## scheelite ScVO₄, Pb-on-vanadium substitution, substituted fraction x = 1/4
r2SCAN results
unit-cell parameter a: 4.968 angstrom
lattice parameter c: 10.63 angstrom
⟨dNN⟩ (dopant site, 4-fold coordination): 2.057 angstrom
volume change per atom: 4.939 %

## scandium indium gallium nitride Sc₂In₂GaN₅ (space group R3m, no. 160)
HSE06 results
calculated largest eigenvalue gap in the neighborhood of the Fermi level: 2.127 eV
calculated energy gap between occupied and unoccupied states: 2.127 eV

## calcium copper platinum oxide CaCuPtO₄ (space group Imma, no. 74), F-on-O substitution (4-fold site), substituted fraction x = 1/16
LC-ωPBE results
net μ_spin per cell: 3 Bohr magnetons
maximum local spin moment: 0.714 Bohr magnetons

## Na3LuCl6 (space group R-3)
PBEsol results
electron effective mass: 0.41 m₀